Simulation summary

- Si (C2/m), at 10 GPa: LDA (remark: doubtful: it includes the strain energy of another functional's geometry) enthalpy relative to the Pm-3m structure -27.22 meV/atom